Computed values

At the r²SCAN ΔSCF on r²SCAN+rVV10 geometries level, a C atom (in C4FeO4; bonded to O and Fe; one of 4 alike) of the adsorbed product of the step Fe(CO)5 → Fe(CO)4* + CO on hydroxylated monoclinic HfO2(-111), with 2.3 terminal OH and 2.3 bridging OH per nm² (coverage 0.76 per nm²) (remark: its lab check passed, but had no case like this; the product may have lower forms; less sure, as electrons probably drifted into a level that the hole pulls down) shows a core-level C 1s binding energy (from the vacuum level of the adsorbate-free surface, calibrated to one measured line) of 292.18 eV.